DFT results

ScZn4Ga2 [P2/m] / hybrid DFT (HSE06) / calculated energy gap: 0.00 eV
WMoS3Se [#8], 2D form, number of layers: 3 / HSE06+D3(BJ) / calculated energy gap: 0.97 eV
VPd9Zn2 [#123], neutral palladium vacancy defect (site 3 of 4), 48-atom cell, chemical potentials of the pure elements / DFT-PBEsol / E_f: 1.53 eV
ZnO [#160], neutral hydrogen at an interstitial site, O-rich case, periodic cell with 32 atoms / hybrid DFT (HSE06) (remark: doubtful: it includes the strain energy of another functional's geometry) / E_f: 1.82 eV
Y2AlGaO6 [#14] / MACE-MPA-0+D3(BJ) (machine-learned potential) / shear sound speed (polycrystalline): 4.178 km s⁻¹ / θ_D from elastic constants: 628.3 K
Nb3AgHg [#42] / r2SCAN+SOC / DOS within ~0.4 eV of E_F: 0.563 states/eV per atom / mixing enthalpy with respect to I4/mmm Nb3Ag2 and I4/mmm Nb3Hg2: -26.63 meV atom⁻¹
Zr5C4N [#71], neutral zirconium vacancy defect (site 3 of 3), 30 atoms/cell / r2SCAN+SOC / DOS within ~0.4 eV of E_F: 0.209 states/eV per atom
TaSn3SSe7 [P3m1] / OFR2 / DOS within ~0.4 eV of E_F: 0.204 states/eV per atom
In2AsSb [C2/m] / PET-OMAD-S (machine-learned potential) / cell volume per atom: 25.0 Å³/atom
NiBi2F8, lead at the bismuth position in a sheet, 1 of 6 replaced / DFT (r2SCAN) (remark: not the ground state) / a-axis length: 3.472 angstrom / cell length b: 19.36 angstrom / height difference Δz between the highest and lowest atoms: 2.993 angstrom / average distance from the impurity site to the 8 nearest atoms: 2.397 angstrom / relative variation of the area per atom: -0.262 %
Ge5Se3S3 [#8] / DFT-PBEsol / cell volume per atom: 20.5 Å³/atom
β-MgMoO4 [C2/m], Bi substituting for Mo (site 1 of 2), 1 in 4 / DFT (r2SCAN) / total magnetic moment per cell: 1 μ_B / largest on-site spin moment: 0.390 μ_B
NaRhS2 [P-3m1], (10-10) surface, 9.3 Å film / DFT (r2SCAN) / ionization potential (IP): 4.95 eV
CaMnF6 (100) surface [#12], 11.7 Å thick film / hybrid DFT (HSE06) / largest on-site spin moment: 2.641 μ_B
CdSnO2 [#11] / BEEF-vdW / calculated energy gap: 0.93 eV
Ir3Rh3Pt (10-11) surface [#148], 11.2 Å thick film / DFT-PBEsol / calculated energy gap: 0.00 eV
Mg4Cu5Zn [P4/mmm], (110) surface, 4.4 Å film / DFT (r2SCAN) (remark: doubtful) / DOS within ~0.2 eV of E_F: 0.418 states/eV per atom
CoNi6Sb [#123], neutral nickel vacancy defect (next to 8 Ni and 4 Sb), 32 atoms/cell / DFT (r2SCAN) / DOS within ~0.4 eV of E_F: 0.884 states/eV per atom / spin polarization around the Fermi energy: -58.73 % / total magnetic moment per cell: 19.61 μ_B / largest on-site spin moment: 2.070 μ_B
YSc5SiSe3S2 [#8] / DFT-PBEsol / calculated energy gap: 0.00 eV
CrCoPt2 [#123], neutral cobalt on the platinum site, 32 atoms/cell / DFT (r2SCAN) / DOS within ~0.4 eV of E_F: 0.820 states/eV per atom / spin polarization around the Fermi energy: 24.25 % / total magnetic moment per cell: 44.47 μ_B / largest on-site spin moment: 3.145 μ_B
Fe3CoNi2Ge3 [#38] / HSE12 / calculated energy gap: 0.00 eV
Zr3S (010) surface [#63], 5.0 Å thick film / DFT-PBEsol / DOS within ~0.2 eV of E_F: 1.391 states/eV per atom
ordered In3Se3.5S0.5 [#12], two solute atoms near each other / r2SCAN+D3(BJ) / DOS within ~0.4 eV of E_F: 0.169 states/eV per atom / energy of the pair relative to the two isolated defects: -0.005 eV
ordered Sn0.4Si0.2Ge0.4 (010) surface [#12], 7.6 Å thick film / OFR2 (remark: doubtful: it includes the strain energy of another functional's geometry) / γ_surf: 0.60 J m⁻²
K3NaFe2O8 [#164], osmium at the iron position, 1 of 4 replaced / sX-LDA / calculated largest gap near E_F: 0.977 eV / calculated electronic gap between occupied and empty levels: 0.350 eV / total magnetic moment per cell: 8 μ_B / largest on-site spin moment: 3.389 μ_B
La3Pt7Ag2 [#12], neutral lanthanum vacancy defect (16-fold site), 36-atom cell, chemical potentials of the pure elements / DFT-PBEsol / E_f: 2.99 eV
zinc-blende BeS [#216], iridium at the beryllium position, 1 of 27 replaced / hybrid DFT (HSE06) / calculated largest gap near E_F: 1.456 eV / calculated electronic gap between occupied and empty levels: 1.456 eV / total magnetic moment per cell: 3 μ_B; vs expt.: undoped BeS (F-43m): band gap 5.5 eV
BaY4In5 (110) surface [#123], 5.3 Å thick film / DFT (r2SCAN) (remark: doubtful) / DOS within ~0.2 eV of E_F: 0.707 states/eV per atom
CdSiP2 [I-42d], Zn substituting for Si, 1 in 8 / DFT (r2SCAN) / a-axis length: 5.658 angstrom / unit cell dimension c: 10.70 angstrom / average distance from the impurity site to the 4 nearest atoms: 2.348 angstrom / per-atom volume change ΔV/V_0: 0.770 %
MnAl6 [#63], nickel at the manganese position, 1 of 4 replaced / hybrid DFT (HSE06) (remark: doubtful: it includes the strain energy of another functional's geometry) / substitution energy: -1.84 eV
La2Rh3Au [R-3m], neutral Rh-on-La antisite, 24-atom cell, from the pure elements / OFR2 (remark: doubtful: it includes the strain energy of another functional's geometry) / E_f: 2.27 eV
Sc5Co4Ga (101) surface [#123], 9.2 Å thick film / DFT-PBEsol / net magnetic moment μ: 0.14 μ_B/atom